With DFT (r2SCAN), we obtain for oxygen-site carbon (C(O)) in alpha-Al2O3 (charge q = 0, 2S = 2) a d_C–Al (2 nearest Al) of 1.93 Å, a harmonic carbon–aluminum stretch constant for the 2 closest aluminum atoms of 11.6 eV/Å², a distance from C to each of its 3rd to 4th closest Al neighbors of 2.08 Å and a C–Al stretching force constant for the 3rd to 4th nearest Al atoms of 4.2 eV/Å².